DFT results

We ran PBEsol on a neutral Cr-on-Tl antisite in TlCrF6 [R-3] (32-atom cell, from the pure elements) and found that its E_form is -2.7 eV.